formula & system & method & remark & avg. cation Bader charge, cation layer no. 1 from surface, avg. of both faces [e] & avg. cation Bader charge, cation layer no. 2 from surface, avg. of both faces [e] \\
\hline
freestanding (110)-oriented nonpolar Pbcn ZrO$_2$ thin film with a thickness of 3 cation layers & indexed on a 5.0 × 5.6 × 5.2 Å cell, bare & r²SCAN+rVV10 & not checked against measurements; the Pbcn crystal isn't quite a minimum; it may have no barrier to the lower form; only metastable & 2.63 & 2.69 \\